Simulation summary

InGaZnO4 in a low-density amorphous state at 5.24 g/cm³, O atom (neighbours Ga at 1.83 Å (which has 4 O), Zn at 1.90 Å (3 O), In at 2.08 Å (6 O); 2.93 Å from the defect) at an O vacancy (charge 0; the missing O was bonded to 2 Ga and 2 Zn; nearest metals Ga at 1.5 Å, Ga at 1.6 Å, Zn at 2.5 Å, Zn at 3.3 Å and Zn at 3.6 Å) / HSE06 on r2SCAN geometries (remark: such values missed their lab check; a learned potential made the glass) / oxygen-17 quadrupolar coupling C_Q: 4.21 MHz / asymmetry η_Q of the quadrupole coupling tensor: 0.58
unpassivated silicon (100) in the p(2×2) tilted-dimer structure, surface Si atom (bonded to 3 Si, and to Ta of the adsorbate; 0.3 Å below the adsorbate-free surface's top heavy atom) beside intact adsorbed TaF5, coverage 0.85 × 10¹⁴ cm⁻² / HSE06 ΔSCF on r2SCAN+rVV10 geometries (remark: its lab check passed, but had no case like this; partly dissociated, with a bond stretched by over 18%) / Si 2p3/2 binding energy (referenced to the vacuum level of the adsorbate-free surface, calibrated to one measured line): 104.08 eV / silicon 2p3/2 core-electron binding energy shift (ΔCEBE) from the same level in the substrate: -0.21 eV
amorphous HfO2 with 6.7×10¹⁴ OH/cm², reaction O-H* + Hf(NMe2)4 → O-Hf(NMe2)3* + HNMe2 (Hf(NMe2)4 = tetrakis(dimethylamido)hafnium) at a full inhibitor layer of CF3COOH (bound by CF3COOH + OH* → C2O2F3* + H2O; 4.2 per nm²), less one molecule per cell,, 1.19 nm² periodic slab model / HSE06-D3(BJ)//r2SCAN+rVV10 (remark: not checked against measurements; from a constrained structure, not a true saddle; one patch of a glass that a learned potential made) / TS energy relative to separated reactants: -0.12 eV / transition-state energy relative to the adsorbed state: 0.76 eV / inhibitor-induced shift in transition-state energy (inhibited minus uninhibited surface, each at its best site): 1.93 eV
the reaction N(CH3)2* + H2O* → HN(CH3)2* + OH* on Mo(321) / rev-vdW-DF2 / transition-state O–H bond length for the bond being broken: 1.18 Å / d_TS(N-H), forming bond: 1.45 Å / rigid-slab imaginary frequency at the first-order saddle point, given as a positive number: 1001 1/cm / net Bader charge of the adsorbate at the transition state: -0.61 e / ZPE correction to the forward barrier: -0.08 eV
Cu-for-Al substitution at the Σ9 (221)[1-10] STGB of CsCl-type NiAl, one segregated atom for every 0.74 nm² of boundary / RPBE (remark: not checked against measurements; the cut leaves faces that lie above the crystal's plain ones) / change in Griffith work of interfacial separation per solute atom (Rice-Wang, negative if embrittling), solute at the energetically preferred site on either fracture surface: -0.20 eV
low quartz (SiO2), B_Si center, lowest-energy structure taken separately for each charge / r²SCAN (remark: not checked against measurements) / relaxation volume for q = -1, E_F at the VBM: -13.7 Å3 / ΔV_rel (q = -1, E_F = E_C): -28.6 Å3 / linear strain dependence of the formation energy under in-plane biaxial tension on (001), defect charge -1, Fermi level pinned at the valence band edge: 46 meV/% / lowest slope of formation energy vs. tensile strain among defect orientations, uniaxial stress along [100], charge -1, Fermi level at the valence band maximum: 1 meV/% / maximum strain derivative of the defect formation energy over orientations, uniaxial tension along [100], charge state -1, Fermi level at the VBM: 28 meV/%
wurtzite AlN [P63mc, #186], C_N–O_N complex, in the q = 0 charge state / r²SCAN / Bader charge of one N atom 3.8 Å from the defect center: -2.40 e / mean Bader charge on 2 N atoms at 4.1 Å from the defect centre: -2.40 e / mean Bader charge on 2 N atoms at 4.4 Å from the defect centre: -2.40 e / Bader charge of one Al atom 4.4 Å from the defect center: 2.40 e / mean Bader charge on 2 N atoms at 4.5 Å from the defect centre: -2.40 e
Al2O3 (bulk) [R-3c], etch reaction 1/2 Al2O3(s) + 3 HCl(g) + TMEDA(g) → AlCl3(TMEDA)(g) + 1.5 H2O(g) (TMEDA = tetramethylethylenediamine) / r2SCAN+rVV10 / overall reaction energy per atom removed: -0.36 eV
reaction Ru(chd)(CO)3* → Ru(CO)3* + chd* on Ru(0001) precovered with 10.1 H per nm², 1.59 nm² cell, chd: 1,3-cyclohexadiene / harmonic transition-state theory on RPBE//rev-vdW-DF2 (remark: the barrier may be too high, as the path starts above the reactants' lowest state; the search may have missed a lower arrangement of the layer; only an estimate, as no saddle converged; may be too fast, as any rise to the separated fragments isn't counted) / log10 of the forward rate constant in s⁻¹ at 200 °C: -4.2 / log10 of the forward rate constant in s⁻¹ at 300 °C: -1.0 / log10 of the forward rate constant in s⁻¹ at 400 °C: 1.3 / base-10 logarithm of the reaction probability per incident gas molecule at 300 °C, if not blocked by the layer: -17.6
1T-HfS2 [P-3m1, #164], C_i center / HSE / shortest C–S bond length, q = +4: 1.70 Å / shortest C–S bond length, q = +3: 1.73 Å / shortest C–S bond length, q = 0: 1.61 Å / shortest C–S bond length, q = -1: 1.66 Å / shortest C–S bond length, q = -2: 1.69 Å
Al2O3 on cation-terminated In0.5Ga0.5As(001), As atom (bonded to 2 Ga at 2.43 to 2.52 Å and 2 In at 2.64 to 2.66 Å; 4.0 Å from the defect's centre; 4.9 Å into the In0.5Ga0.5As from the interface) at an As vacancy (charge +1; 4.8 Å into the In0.5Ga0.5As from the interface) in a stack / HSE (remark: one small model of the interface; the alloy is an ordered stand-in) / IAO partial charge on As in the ground state: -0.16 e
an isolated pair of neutral V and Te atoms, lowest electronic state found, the interaction energy over the bare nuclei's repulsion / scalar-relativistic r2SCAN (remark: not checked against measurements; r2SCAN's free V atom has a configuration that isn't the lowest in CCSD(T)) / screening function φ(1.6 Å): 0.00116 / screening function φ(1.8 Å): 0.000326 / screening function φ(2 Å): -0.000136 / screening function φ(2.2 Å): -0.000366
interstitial H near the interface of amorphous Al2O3 on β-Ga2O3(-201), within amorphous Al2O3, 1.2 Å off interface 2, attached to 1 O in charge state q = +1, to 1 Ga in charge state q = -1 / HSE (remark: one site in one model; this method missed its lab check) / (+1/-1) charge transition level above the VBM of β-Ga2O3: 4.04 eV / transition level below conduction band of β-Ga2O3 (+1/-1): 0.15 eV / trap energy E_T − E_V for the +1/-1 transition, with respect to the a-Al2O3 valence band: 3.33 eV / CTL (+1/-1) depth below the a-Al2O3 CBM: 2.11 eV
gas-phase reaction Si(OEt)4 → SiH(OEt)3 + MeCHO / PBE0-D3(BJ) (remark: not checked against measurements) / 298 K reaction enthalpy: 186.7 kJ mol⁻¹ / reaction entropy at a temperature of 298 K and a pressure of 1 bar: 203 J/(mol K)
polar orthorhombic (Pca21) Hf0.5Zr0.5O2 with uncompensated vacancies on 1.56% of the O sites, (111) film at 0% biaxial strain, one quasi-random Hf16Zr16O63 cell, single domain, axis 1 the long one and 3 along the polarization as counted from fluorite / GGA-PBEsol (remark: not checked against measurements) / clamped-film piezoelectric coefficient d33,f along the film normal: -2.31 pm/V
N on O's site in amorphous In-Ga oxide (In:Ga = 3:1), at an O site originally bonded to Ga at 1.95 Å, In at 2.14 Å, In at 2.26 Å, In at 2.45 Å, Fermi level at the conduction band minimum, against ½N2 and ½O2 / r²SCAN (remark: a learned potential made the glass; not checked against measurements, and a related check on crystals missed; one site in one model) / ΔE_f (charge +1): 5.46 eV / ΔE_f (charge -1): 4.49 eV
WSi2 [I4/mmm], free-standing 0.78 nm thick (001) film, 6 atomic layers, both faces Si-terminated and cut 1.29 Å above the next W layer, 300 K, current along [010] / r²SCAN (remark: not checked against measurements) / ballistic conductance normalised to width: 4.39 G₀/nm / ballistic electrical conductance divided by cross-section area: 0.436 ×10¹⁵ S/m² / Sharvin conductance per unit area relative to the bulk value: 3.39 / ratio of electrical conductivity to that of the bulk for a common constant relaxation time: 2.03
interstitial Se inside the layer in free-standing monolayer 1T-PtSe2 / r2SCAN+rVV10 (remark: the same atoms are lower as another defect; such values missed their lab check) / transition level ε(−/0) measured from the VBM: 1.32 eV / transition level ε(−/0) measured down from the CBM: 0.25 eV / ε(0/-1) vs. vacuum: -4.63 eV
bare Cu(100), ordered monolayer of the phosphonic acid C8H19O3P (R-PO(OH)2 → RPO3H* + ½ H2, R = octyl), 4.51 molecules per nm², 2 per cell / r2SCAN+rVV10 on rev-vdW-DF2 geometries (remark: this kind of calculation missed its lab check; such changes were mostly too negative) / work function shift relative to the uncoated surface: -0.87 eV
Al(acac)(CH3)2 adsorbed on Rh(211), acac: acetylacetonate / rev-vdW-DF2 (remark: this method missed its lab check on binding energies; some starts fell apart, so it may be short-lived) / ΔG_ads (harmonic approximation, 200 °C, 10 Pa): -0.79 eV / ΔG_ads (harmonic approximation, 300 °C, 10 Pa): -0.48 eV / ΔG_ads (harmonic approximation, 400 °C, 10 Pa): -0.18 eV
ZrO2, antipolar o-phase (Pbca), Mo on 6.25% and compensating vacancies on 3.12% of cation sites, relaxed lattice parameters and positions (zero stress), one Zr29Mo2O64 SQS, no configurational averaging / HSE06 on r2SCAN+rVV10 geometries (remark: not checked against measurements) / HOMO energy relative to the polar Pca2_1 phase, anion-aligned: -0.19 eV / CBO with respect to the polar Pca21 phase, aligned at the anions: -0.05 eV
(111)-oriented CoSi2 with a bare surface ending in the atomic planes Si, Co, Si, surface Si atom (bonded to 3 Co and 3 Si, and to O and C of the adsorbate; 0.2 Å below the adsorbate-free surface's top heavy atom) beside reacted Co2(CO)8 (split into 2 × C4CoO4 (on Co and Si)), coverage 0.91 × 10¹⁴ cm⁻² / r2SCAN ΔSCF on r2SCAN+rVV10 geometries (remark: its lab check passed, but had no case like this; other products may be lower) / binding energy E_b of the silicon 2p3/2 level with respect to the Fermi energy after calibration to one experimental line: 100.14 eV / silicon 2p3/2 core-electron binding energy shift (ΔCEBE) from the same level in the substrate: 0.75 eV / Si 2p3/2 BE shift from the substrate line (initial-state part only): 0.60 eV / final-state (screening) contribution to the Si 2p3/2 binding energy shift from the substrate line: 0.15 eV
La4CoCd [F-43m, #216], r2SCAN-optimized geometry / PBEsol + Boltzmann transport with a constant relaxation time (remark: the same calculation in r2SCAN missed its lab check on Hall coefficients for a constant mean free path) / weak-field ordinary Hall coefficient at 295 K: -13.3 ×10⁻¹⁰ m³/C
the aqueous oxidation of the Si-Ge bond of SiF3-GeH3 (a cluster model of SiGe) by HO2⁻, 3 further explicit waters, etchant at 1 mol/L, an alternative to the lowest path found, multistep oxidation / PBE0-D3(BJ)/SMD//B3LYP-D4 (remark: this method missed its lab check; rough, as a constrained structure stands in for a saddle; ωB97M-V's barriers for Ge and SiGe are far above those from measured etch rates) / free energy of activation ΔG_act (25 °C, max. rise from reactants or any prior minimum): 40.5 kJ mol⁻¹
Mo3Al [Pm-3n, #223], suspended (100)-oriented film, 0.43 nm in thickness,, 3 atomic layers thick, Al/Mo-terminated on both sides, at 300 K, current parallel to the better-conducting in-plane <100> axis / PBEsol on rescaled r2SCAN geometries (remark: not checked against measurements; functionals differ widely on its moments) / ballistic conductance normalised to width: 5.26 G₀/nm / ballistic electrical conductance divided by cross-section area: 0.948 ×10¹⁵ S/m² / Sharvin conductance per unit area relative to the bulk value: 1.70 / ratio of electrical conductivity to that of the bulk for a common constant relaxation time: 1.30
amorphous Si3N4 with 4.3 NH2 and 4.3 NH per nm², inhibitor layer of acetylacetone (enol) (bound by Hacac + NH2* → C5H7O2* + NH3), 1.16 nm² cell / ωB97M-V//r2SCAN+rVV10 (remark: r2SCAN+rVV10 missed its lab check on layers' densities and losses; one patch of a glass that a learned potential made; the slab has a lower form; this layer may not form) / reaction energy per added molecule from 0 to 0.9 per nm²: -0.58 eV / reaction energy per added molecule from 0.9 to 1.7 per nm²: -0.47 eV / reaction energy per added molecule from 1.7 to 2.6 per nm²: -0.60 eV / reaction energy per added molecule from 2.6 to 3.4 per nm²: -0.29 eV / reaction energy per added molecule from 3.4 to 4.3 per nm²: 1.76 eV
the gas-phase ion-pair formation e⁻ + W(CO)5(PH3) → W(CO)4(PH3)⁻ + CO⁺ + e⁻ / PBE0-D3(BJ)//ωB97X-D3(BJ) (remark: not checked against measurements) / 0 K thermochemical limit for the reaction: 14.23 eV
ordered Hf0.5Zr0.5O2 [P21, #4], As_Hf center, ordered alloy, elemental reference states for all atomic chemical potentials / rev-vdW-DF2 with HSE06 band edges (remark: not checked against measurements) / defect formation energy at mid-gap: 7.61 eV / preferred defect charge q with the electron chemical potential at mid-gap: -1 e
surface reaction CHCHCHCHC(CH)O* + O* ⟶ CHCHCHCHC(C)O* + OH* on the Ir(211) slab / rev-vdW-DF2 (remark: not checked against measurements) / ΔE_rxn (species adsorbed separately): 0.16 eV
MoP [P-6m2, #187], H interstitial migration, without tunneling correction, parallel to [001] (fastest direction), H2 pressure of 1 bar, dilute-solution approximation, ignoring compound precipitation / r2SCAN + harmonic transition-state theory (remark: not checked against measurements) / log10 P (permeability in atoms/m/s, T = 100 °C): -6.5 / log10 P (permeability in atoms/m/s, T = 400 °C): 5.0 / log10 P (permeability in atoms/m/s, T = 800 °C): 10.4